Computed values

Q: What does r2SCAN ΔSCF on r2SCAN+rVV10 geometries give for a surface Zn atom (bonded to 3 O, and to C of the adsorbate; 1.6 Å below the adsorbate-free surface's top heavy atom) beside intact adsorbed InEt3 on clean amorphous InGaZnO4 (surface coverage 0.86 nm⁻²) (remark: its lab check passed, but had no case like this; one small patch, and a learned potential made the glass; its calibration, in a metal, may not carry over; at best metastable, as a reacted form is lower)?
A: The Zn 2p3/2 XPS peak position on a binding-energy scale zeroed at the adsorbate-free surface's vacuum level and calibrated with one measured line is 1027.29 eV.